First-principles data

r²SCAN run on coincidence interface of RuAl(110) with N-terminated TiN(111), 13:21 heterointerface supercell, azimuthal angle 11.3°, misfit strain of 1.7% and -1.2% accommodated in TiN (remark: an idealized interface) finished: shortest Al-N distance across the interface = 1.88 Å, shortest Al-Ti distance across the interface = 2.77 Å, shortest Ru-N distance across the interface = 1.94 Å, shortest Ru-Ti distance across the interface = 2.65 Å
r²SCAN run on coincidence interface of RuAl(110) with Ta-terminated WC-type TaN(0001), 6:10 heterointerface supercell, azimuthal angle 24.7°, misfit strain of 1.6% and -0.5% accommodated in TaN (remark: an idealized interface) finished: shortest Al-N distance across the interface = 3.94 Å, shortest Al-Ta distance across the interface = 2.65 Å, shortest Ru-N distance across the interface = 3.70 Å, shortest Ru-Ta distance across the interface = 2.45 Å
r²SCAN run on coincidence interface of Al-terminated θ-CuAl2(001) with N-terminated WC-type TaN(0001), 3:15 heterointerface supercell, azimuthal angle 15°, misfit strain of 0.1% and -3.7% accommodated in TaN (remark: an idealized interface; the partner is strained, as a thick film wouldn't be; a lower structure may exist) finished: shortest Al-N distance across the interface = 1.87 Å, shortest Al-Ta distance across the interface = 2.94 Å, shortest Cu-N distance across the interface = 3.08 Å